diffusion of the pair of substitutional Al and a vacancy on Ta sites along the (11-22) twin boundary in WC-type TaN
functional: GGA-PBEsol
remark: not checked against measurements; not relaxed in its magnetic state
migration barrier in the easiest direction minus the bulk's: -1.13 eV
migration barrier in the easiest direction minus the bulk's, plus the segregation energy: -3.69 eV